At the r²SCAN level, GaSe, doped with 10^17.4 cm⁻³ Cd, grown at 900 °C with anion share 0.98 and 10^−2.5 bar of hydrogen (remark: in holes, at the solubility limit) shows a log10 doping limit (cm⁻³) of 17.52.
According to HSE (33% exact exchange) defect energies in mass action, a crystal of GaAs grown at anion share 0.7 and a temperature of 900 °C, with zinc doping of 10^20.55 per cm³ (remark: in holes, at the solubility limit) has a log10 doping limit (cm⁻³) of 20.21.